According to DD-r2SCAN, Tc on Zr's site in monoclinic ZrO2 (space group P21/c) (net spin 1 μB at charge -2 and 2 μB at charge -3) (remark: the spin is unsure; a lower electronic state was found; one charge is never the lowest (negative U); one vibration describes it poorly; from an extrapolated curve; such barriers missed their lab check, and real ones can be far lower) has a Marcus capture barrier (electron capture at charge -2) of 0.27 eV.
At the r2SCAN level, an O atom (neighbours Ga at 1.87 Å (which has 4 O), Zn at 2.13 Å (5 O), Ga at 2.19 Å (5 O), In at 2.26 Å (6 O); 2.6 Å from the defect) at an O vacancy (charge +2; the missing O was bonded to 1 In and 2 Ga; nearest metals In at 2.2 Å, Ga at 2.4 Å, Ga at 2.8 Å, Ga at 2.9 Å and Zn at 3.0 Å) in amorphous multicomponent oxide with In, Ga and Zn cations in a mole ratio of 1:3:2 (remark: not checked against measurements; a learned potential made the glass; without the cell's charged background, about 0.2 eV higher per unit of positive charge; with the core hole its sign may differ) shows an initial-state O 1s binding-energy shift (relative to its element's mean in the defect-free film) of 0.48 eV and an initial-state O 1s binding-energy shift (relative to the same atom without the defect) of 0.62 eV.
At the PBEsol level, atomic chlorine adsorbed on the (110) surface of cubic ruthenium aluminide (space group Pm-3m, #221) (bulk-terminated stepped (5 4 -1) surface, step edge along [1-11], terrace width 10.9 Å, one Cl per 10.3 Å of step length, step site coordinated to 1 Ru at the foot of the step, 1 Ru on the terrace and 1 Ru at the step edge) shows a height above the unrelaxed step edge of -0.05 Å, an offset from the unrelaxed step edge towards the lower terrace of 2.36 Å and a shortest Cl-Ru distance of 2.41 Å.
According to HSE06, a K(B) center in monoclinic Al7BN8 (space group Cm, #8) (ordered phase of the alloy) has a distance from the K atom to its nearest neighbour, N (charge 0) of 2.38 Å, a displacement of the K atom from the lattice site (charge 0) of 0.06 Å, a distance from the K atom to its nearest neighbour, N (charge -1) of 2.36 Å, a displacement of the K atom from the lattice site (charge -1) of 0.11 Å, a distance from the K atom to its nearest neighbour, N (charge -2) of 2.44 Å and a displacement of the K atom from the lattice site (charge -2) of 0.12 Å.
At the PBE0-D3(BJ)/SMD//B3LYP-D4 level, the aqueous oxidation of the Ge-H bond of Ge(GeH3)3-H (a cluster model of germanium) by H2O2 with F⁻ (one-step oxidation mechanism, with 3 additional explicit waters, etchant as a preformed complex at 1 M) (remark: this method missed its lab check) shows a Gibbs energy of the reactant complex relative to the separated reactants (25 °C) of 17.0 kJ/mol, a Gibbs energy of the transition state relative to the separated reactants (Ge-O forms, H-O forms, Ge-H breaks, O-O breaks and H transfer, 25 °C) of 124.7 kJ/mol and a Gibbs energy of the product complex relative to the separated reactants (25 °C) of -328.3 kJ/mol.
At the r2SCAN+rVV10 level, AlMe2(OiPr) adsorbed on GaN(0001), with OH on three in four of the top Ga atoms and H2O on the rest (associative (non-dissociative) adsorption at 0.95 nm⁻²) (remark: the slab has an unscreened polarization field; the surface is metastable, as it has a lower form; at best metastable, as a reacted form is lower in r2SCAN+rVV10) shows a shortest bond from adsorbate Al to surface O of 1.85 Å, a shortest bond from adsorbate O to surface H of 1.09 Å, a shortest hydrogen bond (O-H···O, from the adsorbate's H to the acceptor) of 1.33 Å, a largest change in Al-O bond length on adsorption of 0.136 Å, a largest change in C-O bond length on adsorption of 0.036 Å and a largest change in Al-C bond length on adsorption of 0.022 Å.
At the HISS level, a Be(B) center in h-boron nitride (net magnetization 1 μB (q = 0), 0 μB (q = -1)) (remark: such values missed their lab check) shows an emission width at 0 K (electron capture at charge 0) of 0.68 eV.
According to r2SCAN, the Ti(Hf)-Si(Hf) associate in monoclinic hafnium oxide (space group P21/c, #14) (q = 0) (remark: such values missed their lab check) has an initial-state O 1s binding-energy shift from the perfect crystal (one atom 3.0 Å from the defect's centre) of 0.55 eV, an initial-state O 1s binding-energy shift from the perfect crystal (one atom 3.2 Å from the defect's centre) of -0.53 eV, an initial-state O 1s binding-energy shift from the perfect crystal (one atom 3.5 Å from the defect's centre) of -0.75 eV, an initial-state O 1s binding-energy shift from the perfect crystal (one atom 3.6 Å from the defect's centre) of 0.59 eV, an initial-state O 1s binding-energy shift from the perfect crystal (one atom 3.7 Å from the defect's centre) of 0.64 eV and an initial-state O 1s binding-energy shift from the perfect crystal (one atom 4.1 Å from the defect's centre) of -0.03 eV.